Crystal, Space group, Functional, K_0 [GPa]
C1 N3 Zr6, #5, PET-OMat-S (machine-learned potential), 173
Ge1 Lu1, #11, PET-OMat-S (machine-learned potential), 83
Pd3 S1 Se1 Tl2, #160, hybrid DFT (HSE06), 55
Al3 Co3 Hf2 Ru3 Zr1, #44, DFT-PBEsol, 201